{"formula": "vanadium", "sg": "Im-3m, No. 229", "case": "point defect Lu(V), site fraction 1/32", "xc": "LDA", "DOS near EF (about ±0.4 eV) [states/eV per atom]": 1.599}
{"formula": "La2CoCuC (lanthanum cobalt copper carbide)", "sg": "P4/mmm, No. 123", "case": "point defect Ag(Cu), site fraction 1/6", "xc": "WC", "DOS near EF (about ±0.4 eV) [states/eV per atom]": 0.634}
{"formula": "MoIr3 intermetallic", "sg": "P63/mmc, No. 194", "case": "point defect Zr(Ir), 5.56% Zr-doped", "xc": "mBEEF", "DOS near EF (about ±0.4 eV) [states/eV per atom]": 0.671}
{"formula": "MoFe3Si2 (molybdenum iron silicide)", "sg": "P4/mmm, No. 123", "xc": "LDA", "DOS near EF (about ±0.4 eV) [states/eV per atom]": 0.653}